crystal; symmetry; theory; effective mass of electrons [m₀]
rhombohedral SrCdO2; R-3m; r2SCAN; 0.29